Simulation summary

- the gas-phase reaction HfCpCl3 + SiH(OSiH3)3 → HfHCpCl2 + SiCl(OSiH3)3, second reactant: a molecular model of a hydride; surface modeled: silica: transition-state theory with Eckart tunneling on PW6B95-D3(BJ)//ωB97X-D3(BJ) (remark: not checked against measurements; another of the model's groups binds in the highest saddle, which may lie too low) log10 of the rate constant in cm³ molecule⁻¹ s⁻¹ (100 °C, high-pressure limit) -25.9, log10 of the rate constant in cm³ molecule⁻¹ s⁻¹ (200 °C, high-pressure limit) -24.2, log10 of the rate constant in cm³ molecule⁻¹ s⁻¹ (300 °C, high-pressure limit) -23.0, log10 of the rate constant in cm³ molecule⁻¹ s⁻¹ (400 °C, high-pressure limit) -22.1
- the gas-phase reaction MoOCl4 + SiCl(OSiH3)3 → Mo(OSi(OSiH3)3)Cl5, second reactant: a molecular model of a chloride; surface modeled: silica: transition-state theory with Eckart tunneling on PBE0-D3(BJ)//ωB97X-D3(BJ) (remark: not checked against measurements) log10 of the rate constant in cm³ molecule⁻¹ s⁻¹ (100 °C, high-pressure limit) -32.9, log10 of the rate constant in cm³ molecule⁻¹ s⁻¹ (200 °C, high-pressure limit) -29.6, log10 of the rate constant in cm³ molecule⁻¹ s⁻¹ (300 °C, high-pressure limit) -27.4, log10 of the rate constant in cm³ molecule⁻¹ s⁻¹ (400 °C, high-pressure limit) -25.8